1. Zr-site Na in amorphous Ni$_{50}$Zr$_{50}$, mean over sites: DFT (r2SCAN) (remark: a learned potential made the glass) Bader charge of Na 0.72 e, atoms-in-molecules (AIM) volume of Na 7.8 Å³, magnetic moment per Na atom 0 μB, nearest-neighbor distance of Na 2.67 angstrom